Calculated properties

YMg in Pm-3m | PET-OMAD, quasi-harmonic to first order, on a structure that the potential relaxed and DFT didn't | MLIP-predicted CLTE at room temperature, averaged over the three axes: 15.9 ppm/°C | linear thermal expansivity α averaged over 300–1000 K with a machine-learned force field: 16.4 ppm/°C | MLIP-predicted mode-averaged Gruneisen parameter at room temperature: 1.29 | (∂P/∂T)_V at room temperature from a machine-learned interatomic potential: 1.91 MPa/K | a-axis CTE at room temperature (MLIP): 15.9 ppm/°C | linear thermal expansion coefficient along the b axis at room temperature from a machine-learned potential: 15.9 ppm/°C
ScRh3Ir2 in R-3m | r2SCAN, for the best-conducting or the mean polarisation | energy of the lowest-lying plasmon mode for the most conducting or the mean polarization: 10.70 eV